First-principles data

a-InGaZnO₄ model prepared by cooling at 3 K/ps, H atom (neighbours Zn at 1.70 Å (which has 4 O), Zn at 1.83 Å (5 O); nearest O at 2.48 and 2.57 Å) at interstitial H (charge 0; as H on metal; nearest metals Zn at 1.7 Å, Zn at 1.8 Å, Ga at 2.9 Å, Zn at 3.4 Å and Zn at 3.5 Å) / LAK on r2SCAN geometries (remark: a learned potential made the glass; this form is never the stable one in HSE06) / atomic s spin population ρ_s in the PAW sphere: 0.172 electrons